Computed values

According to hybrid DFT (HSE06), the Lu-Pb compound LuPb [No. 63] (on the lattice of ScPb) has a lowest zone-center optical phonon frequency (negative if imaginary) of 39.30 cm-1.
At the CHGNet 0.3.0+D3(BJ) (machine-learned potential) level, Cs2KMoBrF5 [No. 107] (-3% biaxial strain in the (001) plane) (remark: without LO-TO splitting) shows a highest phonon wavenumber at q = 0 (without LO–TO splitting) of 551 cm-1.
According to hybrid DFT (HSE06), the V-Au-Cu compound V3AuCu [No. 107] (remark: doubtful: it includes the strain energy of another functional's geometry) has a ΔEf of -0.04 eV/atom.
According to PET-MAD-S 1.6 (machine-learned potential), the Sc-Hf-Ir compound Sc2HfIr2 [No. 164] has a VRH shear modulus G of 46.10 GPa, a VRH-averaged elastic modulus E of 123.5 GPa, a C11 of 200.1 GPa, a C12 of 98.91 GPa, a C13 of 101.4 GPa and a C33 of 158.3 GPa.
According to DFT (r2SCAN), scandium yttrium oxide (Sc3YO) [No. 221] (at 0.5 GPa) has an average volume per atom of 19.9 Å³ per atom.
According to DFT-PBEsol, Ga2In2As2PSb [No. 3] has a Debye temperature ΘD from the average sound velocity of 269.9 K.
At the TM level, potassium indium oxide (KInO2) [No. 33] (remark: doubtful) shows a hole effective mass (harmonic mean over directions) of 1.909 m_0.
According to optB88-vdW, Al4TeSeS2Br4 [P1] has a computed energy gap of 2.87 eV.
According to PET-OMat-S (machine-learned potential), HfGe4SiN8 [No. 160] has an incompressibility of 203 GPa.
At the DFT-PBEsol level, HgZnSeS [No. 9] (+1.2% uniaxial strain along [010]) shows a lowest zone-center optical phonon frequency (negative if imaginary) of 33.54 cm-1.
According to r2SCAN+SOC, PdAuZn [I4mm] has a computed energy gap of 0.00 eV.
According to DFT-PBEsol, the Ba-Pd-In-Sn compound BaPdInSn2 [No. 107] has an average volume per atom of 26.4 Å³ per atom.
At the PET-OMat-S (machine-learned potential) level, TaNi5 [P-62m] (on the lattice of VNi5) (remark: without LO-TO splitting) shows a highest phonon wavenumber at q = 0 (without LO–TO splitting) of 325 cm-1.
At the PET-OMat-S (machine-learned potential) level, In2S2Se [No. 9] shows an average volume per atom of 29.3 Å³ per atom.
At the HISS+SOC level, the Pd-Zn-Al compound Pd4Zn3Al [No. 139] shows a computed energy gap of 0.00 eV.
According to DFT (r2SCAN), rubidium rhodium sulfide (RbRhS2) [No. 164] has a crystal density of 4.908 g/cm^3, a mean nearest-neighbour (NN) spacing of 2.632 Å, a lattice parameter a of 3.680 Å, a lattice parameter c of 7.285 Å and an avg. NN distance at the Rb site (8 neighbors) of 3.363 Å.
At the DFT (r2SCAN) level, cadmium indium lead oxide (CdIn2PbO6) [No. 146] shows a computed energy gap of 0.77 eV.
According to r2SCAN+SOC, Co2RhNi3Mg6 [Immm] (-1% biaxial strain in the (001) plane) has a density of states within about 0.4 eV of the Fermi energy of 0.630 states/eV per atom, an E_strain of 2.026 meV atom⁻¹ and an avg. in-plane stress (+ = tension) of -2.415 GPa.
At the DFT-PBEsol level, Rb5CuO2Te [P4/mmm] shows an average volume per atom of 31.9 Å³ per atom.
According to PET-OMat-S (machine-learned potential), the V-Ni-Al-Ga compound V2Ni4Al3Ga3 [No. 139] has a shear sound speed (polycrystalline) of 2.970 km s⁻¹ and a Debye temperature ΘD from the average sound velocity of 423.1 K.
At the PET-OMAD-S (machine-learned potential) level, ScAuZnAl [F-43m] shows an average volume per atom of 16.5 Å³ per atom.
According to DFT-PBEsol, the Mg-La compound MgLa2 [No. 63] (+1% biaxial strain in the (001) plane, other dimensions held) has a lowest zone-center optical phonon frequency (negative if imaginary) of 24.68 cm-1.
At the r2SCAN+rVV10 level, the Ru-Ni-Sn compound RuNiSn4 [No. 166] shows a ΔEf of -0.14 eV/atom.
According to DFT-PBEsol, TaW2Mo2 [I4/mmm] has a lowest zone-center optical phonon frequency (negative if imaginary) of 111.2 cm-1, a basal-plane resistivity due to electron-phonon scattering at 300 K of 4.272 micro-ohm cm, a phonon-induced electrical resistivity in the c direction at 300 K of 5.309 micro-ohm cm, a dimensionless electron–phonon coupling λel-ph of 0.176 and an electronic mean free path at T = 300 K of 25.63 nm.
At the DFT-PBEsol level, vanadium indium oxide (VInO3) [No. 148] (remark: doubtful: the k-mesh, or the interpolation on it, may be too coarse) shows a C44 of 68.03 GPa.
According to DFT-PBEsol, K2MgBrClI2 [No. 71] has a lowest zone-center optical phonon frequency (negative if imaginary) of 36.46 cm-1, an average high-frequency dielectric constant of 3.254 and a polarization-averaged long-wavelength refractive index of 1.804.
At the DFT (r2SCAN) level, Al2PSb [No. 26] (+1% biaxial strain in the (001) plane, other dimensions held) shows an E_strain of 2.639 meV atom⁻¹ and an avg. in-plane stress (+ = tension) of 1.681 GPa.
According to hybrid DFT (HSE06), cuprous tetrachloroaluminate [No. 82] has a ΔEf of -1.34 eV/atom.
According to MACE-MPA-0+D3(BJ) (machine-learned potential), magnesium cadmium zinc selenide (Mg2CdZn3Se6) [No. 156] has a lowest zone-center optical phonon frequency (negative if imaginary) of 21.92 cm-1.
According to DFT-PBEsol, calcium zinc oxide (CaZn4O5) [No. 12] has a computed smallest direct gap of 1.467 eV.
At the EV93 level, B2AsSb [No. 115] (-2.25% uniaxial strain along [001], other dimensions held) shows a computed smallest direct gap of 0.913 eV.
At the hybrid DFT (HSE06) level, Pb4SnS3Se2 [No. 44] shows an average volume per atom of 27.3 Å³ per atom.